Calculated properties

Task: estimate the DFT (r2SCAN) result for O on C's site next to interstitial H in 4H-SiC in P63mc (4H polytype, charge +1, C1 symmetry, atom: the defect's O, with 3 Si and 1 H as neighbours) (remark: the structure may be metastable in r2SCAN).
Answer: Einstein frequency along the stiffest axis (all other atoms fixed) 608 cm^-1, second-highest vibrational wavenumber from the single-atom partial Hessian (all other atoms frozen) 529 cm^-1 and Einstein wavenumber along the softest principal axis (all other atoms fixed) 370 cm^-1

Q: What does PBEsol at r2SCAN's lattice give for a pair made of a phosphorus-on-silicon substitution and a tin-on-silicon substitution (PSi–SnSi) in alpha-quartz silica (charge +1, C1 symmetry, atom: the defect's P, with 4 O as neighbours)?
A: The Einstein frequency along the stiffest axis (all other atoms fixed) is 757 cm^-1.

Q: What does RPBE at r2SCAN's lattice give for a pair made of an oxygen-on-nitrogen substitution and oxygen at an interstitial site (O_{N}–Oᵢ) in beta-silicon nitride in P6₃/m (charge -1, Cs symmetry, atom: the defect's O with the longer distance to its nearest Si, with 2 Si as neighbours) (remark: the structure may be metastable in r2SCAN)?
A: The Einstein frequency along the stiffest axis (all other atoms fixed) is 851 cm^-1.

Task: estimate the PBEsol at r2SCAN's lattice result for a sulfur-on-oxygen substitution (SO) in monoclinic hafnium oxide (charge 0, at a 3-fold site of O, C1 symmetry, atom: the defect's S, with 3 Hf and 5 O as neighbours).
Answer: Einstein frequency along the stiffest axis (all other atoms fixed) 505 cm^-1

Q: What does DFT (r2SCAN) give for C on Si's site next to S on Si's site in diamond cubic Si in Fd-3m (charge 0, C3v symmetry, atom: the defect's C, with 3 Si as neighbours)?
A: The Einstein frequency along the stiffest axis (all other atoms fixed) is 724 cm^-1, the second-highest vibrational wavenumber from the single-atom partial Hessian (all other atoms frozen) is 712 cm^-1 and the Einstein wavenumber along the softest principal axis (all other atoms fixed) is 337 cm^-1.